SbInF<sub>6</sub> (R-3), (0001) biaxial strain, ε = -1.5% / PBEsol / energy relative to the unstrained cell 1.043 meV/atom / mean in-plane stress, positive in tension -0.112 GPa
K<sub>4</sub>WO<sub>5</sub> (I4), +2% (110) biaxial strain, out-of-plane dimension fixed / PBEsol / energy relative to the unstrained cell 2.552 meV/atom / mean in-plane stress, positive in tension 1.350 GPa
Cd<sub>5</sub>Hg<sub>2</sub>Te<sub>7</sub> (R3m), +3% (0001) biaxial strain, out-of-plane dimension fixed / PBEsol / energy relative to the unstrained cell 16.40 meV/atom / mean in-plane stress, positive in tension 2.506 GPa
ordered Cd<sub>0.75</sub>Zn<sub>0.25</sub>Se<sub>0.625</sub>Te<sub>0.375</sub> (P3m1), under +2.25% shear between [0001] and [1-100] / r2SCAN / energy relative to the unstrained cell 0.619 meV/atom / shear stress 0.299 GPa
NiPt3Si8 (Pm-3m), +2.4% biaxial strain in the (110) plane / PBEsol (remark: doubtful) / energy relative to the unstrained cell 6.864 meV/atom
ordered CdBe<sub>2</sub>Se<sub>1.5</sub>Te<sub>1.5</sub> (P3m1), +2.4% (0001) biaxial strain, out-of-plane dimension fixed / r2SCAN / energy relative to the unstrained cell 9.749 meV/atom / mean in-plane stress, positive in tension 2.721 GPa
CoPtAl<sub>2</sub> (P2<sub>1</sub>), under uniaxial strain of +1.5% in the [100] direction / PET-OMat-S (machine-learned potential) / energy relative to the unstrained cell 1.763 meV/atom / uniaxial stress, positive in tension 2.748 GPa
Zr<sub>2</sub>N<sub>2</sub>O (C2/m), (100) biaxial strain, ε = +1% / PBEsol / energy relative to the unstrained cell 2.579 meV/atom / mean in-plane stress, positive in tension 3.450 GPa